r2SCAN run on Mo2AlN (space group P63/mmc) finished: volume = 12.7 Å³/atom